Simulation summary

compound, space group, system, theory, result, expt.
Rh, Fm-3m, "Pd substituting for Rh, 1 in 27", PBEsol, density of states within about 0.4 eV of the Fermi level 1.369 states/eV per atom, -
Bi2O2S, I4/mmm, "(100) surface, 7.6 Å film", PBEsol, ionization energy 4.98 eV, -
GaScP2 (gallium scandium phosphide), "P4/mmm, tetragonal", -, PBE, volume 18.5 Å³/atom, -
chalcopyrite CuInSe2, "I-42d, tetragonal", "(110) slab, 4.1 Å slab", r2SCAN, mean distance to the nearest neighbour 2.438 Å; distance between the film's outermost nuclei 2.712 Å; shortest distance between two atoms 2.329 Å, -
wurtzite GaAs, "P63mc, hexagonal", "(10-10) slab, 6.9 Å slab", PBE0@PBE, calculated band gap 2.37 eV, bulk GaAs (phase not stated): band gap 1.43 eV (E0 gap)
SnGeSb2Se2Te3, "Cm, monoclinic", "Pb atom occupying a Sb lattice site (next to 2 Se and 4 Te), 25% Pb doping", PBEsol, lattice constant a 13.27 Å; lattice constant b 5.957 Å; lattice constant c 9.342 Å; mean distance from the doped site to its 6 nearest neighbours 3.065 Å; change in volume per atom 0.734 %, -
RuNiGeSi, "Pmn21, orthorhombic", -, SevenNet-l3i5 (machine-learned potential), shear modulus (Hill average) 60.62 GPa; Young's modulus (Hill average) 164.3 GPa; Poisson's ratio (Hill average) 0.355; longitudinal speed of sound in a polycrystal 5.855 km/s; transverse speed of sound in a polycrystal 2.773 km/s; elastic Debye temperature 388.0 K, -
AlGa3N2P2, "Pm, monoclinic", -, MACE-MPA-0 (machine-learned potential), volume 15.5 Å³/atom, -
Mg3ZnO4, Pmmm, -, PBEsol, shear modulus (Hill average) 107.3 GPa; Young's modulus (Hill average) 264.4 GPa, -
Mg3CuO4 (magnesium copper oxide), "Pm-3m, cubic", "Fe atom occupying a Mg lattice site, 1 out of 12", r2SCAN, substitution energy 3.33 eV, -
SnCdSeTe, "R3m, rhombohedral", "(11-20) slab, 6.4 Å slab", PET-OMat-S (machine-learned potential), surface energy 0.11 J/m2, -
Bi2Sb2As3Br3, "Cm, monoclinic", "nanosheet, 2 ML", LDA, density of states within about 0.2 eV of the Fermi level 0.240 states/eV per atom, -